TiSi2 [#70], randomly located hydrogen interstitial defects (H_i), 11.9 for every 100 atomic sites of the perfect crystal
functional: r2SCAN on PBEsol geometries
density of states at the Fermi level: 0.19 states/(eV atom)

Ru [#194], free-standing wire, 1.15 nm across and running along [10-10],, 36 atoms in one repeat length
functional: RPBE on rescaled r2SCAN geometries
remark: functionals differ widely on its moments
density of states at the Fermi level: 1.32 states/(eV atom)

NiSi [Pnma], free-standing 0.77 nm thick (100) film, 12 atomic layers, both faces Si-terminated and cut 0.87 Å above the next Ni layer, with 5.4 H atoms/nm² adsorbed in an ordered layer on the top face
functional: r2SCAN
density of states at the Fermi energy per conductor atom: 0.691 states/(eV atom)

Mo2N [#141], free-standing (001) slab, 0.4 nm thick,, 6 ML thick
functional: RPBE on rescaled r2SCAN geometries
density of states at the Fermi level: 0.749 states/(eV atom)

Cr3Si [#223], randomly distributed substitutional Cr on Si sites, defect-to-lattice-site ratio 6.2:100, corresponding to 25% of the silicon positions
functional: PBEsol
density of states at the Fermi level: 0.80 states/(eV atom)

RhAl [#221], free-standing wire, 0.82 nm across and running along [100],, Al6Rh6 per period, 12 atoms in total
functional: RPBE on rescaled r2SCAN geometries
density of states at the Fermi level: 0.457 states/(eV atom)

WSi2 [#139], antisite mixing between the sublattices, long-range atomic order 0.50, ordered limit 1, random limit 0
functional: LDA on PBEsol geometries
remark: the lattice partly rebuilt itself on relaxing; a cell changed shape, which a film might not allow
density of states at the Fermi level: 0.36 states/(eV atom)
total energy per atom referenced to the perfect lattice: 0.432 eV atom⁻¹

PtSi [#62], randomly distributed substitutional Pt on Si sites, defect-to-lattice-site ratio 6.0:100, corresponding to 12% of the silicon positions
functional: PBEsol
remark: the perfect host distorts too; a cell changed shape, which a film might not allow
density of states at the Fermi level: 0.29 states/(eV atom)

HfN [Fm-3m], randomly placed Si atoms on Hf sites, 12.0 per 100 lattice sites, or 24% of the Hf sites
functional: LDA on PBEsol geometries
remark: the lattice partly rebuilt itself on relaxing; not fully relaxed
density of states at the Fermi level: 0.26 states/(eV atom)

Rh [Fm-3m], randomly placed interstitial C atoms, 2.9 per 100 lattice sites
functional: PBEsol
density of states at the Fermi level: 1.3 states/(eV atom)

NbAs [#109], free-standing (001) slab, 1.18 nm thick,, 8 atomic layers thick, inequivalent surfaces, Nb-terminated top covered by an ordered oxygen overlayer at 8.3 atoms nm⁻²
functional: PBEsol + non-self-consistent spin-orbit coupling on rescaled r2SCAN geometries
density of states at the Fermi energy per conductor atom: 0.327 states/(eV atom)

Nb [#229], free-standing (110) slab, 1.17 nm thick,, 5 ML thick
functional: RPBE on rescaled r2SCAN geometries
density of states at the Fermi level: 1.38 states/(eV atom)

ZrN [#225], free-standing wire, 0.44 nm across and running along [111],, Zr5N5 per period, 10 atoms in total
functional: PBEsol on rescaled r2SCAN geometries
electronic DOS per atom at the Fermi energy (smearing applied, Fermi energy in the bandgap): 0.0210 states/(eV atom)

Ag [#225], free-standing (110) slab, 3.05 nm thick,, 21 ML thick
functional: RPBE on rescaled r2SCAN geometries
density of states at the Fermi level: 0.293 states/(eV atom)

RuAl [Pm-3m], free-standing 1.05 nm thick (110) film, 5 atomic layers, with 7.9 H atoms/nm² adsorbed in an ordered layer on the top face
functional: RPBE on rescaled r2SCAN geometries
remark: functionals differ widely on its moments
density of states at the Fermi energy per conductor atom: 0.881 states/(eV atom)

IrSi [Pnma], antisite disorder, long-range order parameter 0.76, where 1 is ordered and 0 random
functional: LDA on PBEsol geometries
remark: the lattice partly rebuilt itself on relaxing; a cell changed shape, which a film might not allow
density of states at the Fermi level: 0.33 states/(eV atom)
total energy per atom referenced to the perfect lattice: 0.230 eV atom⁻¹

MoP [#187], free-standing (10-10) slab, 1.12 nm thick,, 8 atomic layers thick, inequivalent surfaces, P-terminated top covered by an ordered chlorine overlayer at 9.7 atoms nm⁻²
functional: RPBE on rescaled r2SCAN geometries
density of states at the Fermi energy per conductor atom: 0.592 states/(eV atom)

amorphous W80C20, melt-quenched
functional: LDA on PBEsol geometries
remark: a learned potential made the glass
density of states at the Fermi level: 0.57 states/(eV atom)

IrAl [Pm-3m], antisite disorder, long-range order parameter 0.00, where 1 is ordered and 0 random
functional: r2SCAN on PBEsol geometries
remark: the lattice partly rebuilt itself on relaxing; a cell changed shape, which a film might not allow
density of states at the Fermi level: 0.42 states/(eV atom)
total energy per atom referenced to the perfect lattice: 0.472 eV atom⁻¹

Ti [P63/mmc], randomly placed interstitial O atoms, 12.0 per 100 lattice sites
functional: r2SCAN on PBEsol geometries
density of states at the Fermi level: 0.70 states/(eV atom)

Mo [Im-3m], free-standing 0.95 nm thick (100) film, 6 atomic layers
functional: RPBE on rescaled r2SCAN geometries
density of states at the Fermi level: 0.863 states/(eV atom)

CoSi [P213], free-standing 1.08 nm diameter [100] nanowire, 38 atoms per repeat, as Co19Si19
functional: RPBE on rescaled r2SCAN geometries
remark: functionals differ widely on its moments
density of states at the Fermi level: 0.717 states/(eV atom)

Ir [#225], free-standing wire, 0.84 nm across and running along [100],, 15 atoms in one repeat length
functional: r2SCAN
remark: the relaxation wasn't fully converged; magnetic here, unlike the bulk, perhaps spuriously; functionals differ widely on its moments; a lower magnetic state may have been missed
density of states at the Fermi level: 1.16 states/(eV atom)

W2N [#141], randomly distributed substitutional Al on W sites, defect-to-lattice-site ratio 12.0:100, corresponding to 18% of the tungsten positions
functional: LDA on PBEsol geometries
density of states at the Fermi level: 0.41 states/(eV atom)

Os [#194], free-standing (10-10) slab, 3.09 nm thick,, atomic layers: 26, termination: Os (both surfaces), as-cut outer layer spacing: 0.79 Å
functional: RPBE on rescaled r2SCAN geometries
remark: functionals differ widely on its moments
density of states at the Fermi level: 0.743 states/(eV atom)

PtAl [#198], free-standing wire, 1.18 nm across and running along [111],, Al32Pt32 per period, 64 atoms in total
functional: r2SCAN
density of states at the Fermi level: 0.404 states/(eV atom)

Co [#225], free-standing wire, 0.56 nm across and running along [111],, 14 atoms in one repeat length
functional: PBEsol
remark: a lower magnetic state may have been missed
density of states at the Fermi level: 1.35 states/(eV atom)

Cu [#225], free-standing (111) slab, 1.24 nm thick,, thickness: 6 atomic layers, adsorbate: N (ordered, top side only), coverage: 9 atoms/nm²
functional: RPBE on rescaled r2SCAN geometries
density of states at the Fermi energy per conductor atom: 0.405 states/(eV atom)

NiAl [Pm-3m], free-standing 1.82 nm thick (110) film, 9 atomic layers, with 8.6 H atoms/nm² adsorbed in an ordered layer on the top face
functional: r2SCAN
density of states at the Fermi energy per conductor atom: 0.402 states/(eV atom)

FeSi2 [#123], randomly distributed substitutional Fe on Si sites, starting from ferromagnetic order, with defects on 9% of silicon positions, or 6.2 out of 100 sites in the crystal
functional: LDA on PBEsol geometries
density of states at the Fermi level: 0.45 states/(eV atom)

Al3Ti [#139], vacancies created by randomly removing Ti atoms, DO22 structure, 3.1 defects/100 lattice sites = 12% of Ti positions
functional: LDA on PBEsol geometries
density of states at the Fermi level: 0.44 states/(eV atom)

Mo3Al [Pm-3n], free-standing 0.93 nm thick (100) film, 7 atomic layers, both faces Al/Mo-terminated
functional: PBEsol + non-self-consistent spin-orbit coupling on rescaled r2SCAN geometries
density of states at the Fermi level: 0.749 states/(eV atom)